First-principles data

Task: estimate the HSE06 ΔSCF on r2SCAN geometries result for a Re_{Al} center in w-AlN (charge 0, atom: Al with 4 N at 1.89 to 1.95 Å, 4.5 Å from the defect) (remark: such values missed their lab check, which had only other elements).
Answer: change in aluminum 2p binding energy from its perfect-crystal value 0.31 eV

Q: What does HSE06 ΔSCF on r2SCAN geometries give for Zr_{Al}–H_{i} in α-Al2O3 [R-3c, rhombohedral] (charge 0, atom: Al with 1 H at 1.79 Å and 6 O at 1.89 to 2.05 Å, 1.8 Å from the defect) (remark: such values missed their lab check, which had only other elements)?
A: The change in aluminum 2p binding energy from its perfect-crystal value is 0.14 eV.

Q: What does HSE06 ΔSCF give for an Al atom (bonded to 3 O at 1.69 to 1.72 Å; 2.1 Å from the defect's centre; 4.6 Å into the amorphous Al2O3 from the interface at the Ga face (0001) of Al0.25Ga0.75N) at an O vacancy (charge +2; 4.8 Å into the amorphous Al2O3 from the interface at the Ga face (0001) of Al0.25Ga0.75N) in a stack of Al2O3/Al0.25Ga0.75N(0001) stack (remark: atoms' shifts narrowly missed their lab check; one small model of the interface; the glass has partly ordered; includes a wider rearrangement of the stack; the frozen core made Al's shifts 12% off in test molecules; includes this model's interface dipole)?
A: The E_B(Al 2p) − ⟨E_B⟩(Al 2p inside defect-free Al0.25Ga0.75N) is 3.13 eV.

Q: What does HSE06 ΔSCF give for an Al atom (bonded to 4 O at 1.68 to 1.89 Å; 1.9 Å from the defect's centre; 0.9 Å into the amorphous Al2O3 from the interface) at an O vacancy (charge +2; 1.2 Å into the amorphous Al2O3 from the interface) in a stack of amorphous Al2O3 on amorphous SiO2 (remark: atoms' shifts narrowly missed their lab check; one small model of the interface; includes a wider rearrangement of the stack; the frozen core made Al's shifts 12% off in test molecules)?
A: The Al 2p core-level shift relative to the same atom in the defect-free structure is 2.01 eV.